First-principles data

When the band of the bend of H bonded to Ge and Si (mixed with the bend of SiH bonded to three Si; the lower in wavenumber of 2 such; one mode per cell) at the reacting site after the step GeH3* → GeH* + H2(g) (at two bonded surface atoms (Si-GeH3 and Si-H)) on Si(110) surface with all other sites capped by H (1.3 nm² supercell) is calculated with r²SCAN+rVV10 (remark: not checked against measurements; this method's intensities are noisy on Si and Ge, and weak ones by twofold or more; the product may have lower forms), the IR band intensity per simulation cell (electric field along the surface normal) is 0.4 km/mol.
When the band of the Si-O stretch of O bonded to Hf and Si (the lower in wavenumber of 2 such; one mode per cell) at the reacting site after the step O-H* + O-Hf(NEtMe)3* → (O)2Hf(NEtMe)2* + HNEtMe (earlier: Hf(NEtMe)4 binds at O-H and loses NEtMe as HNEtMe) on amorphous SiO2 surface model (OH coverage = 4.1 nm⁻²) (1.5 nm² supercell) is calculated with rev-vdW-DF2 (remark: not checked against measurements; one small patch, and a learned potential made the glass; the product may have lower forms), the IR band intensity per simulation cell (electric field along the surface normal) is 0.0 km/mol.